Calculated properties

formula; symmetry; method; formation enthalpy [eV/atom]
NaCaAsO₄; Pnma; DFT-r2SCAN; -2.30
La7Sn3N2; Cmmm; DFT-PBEsol; -0.99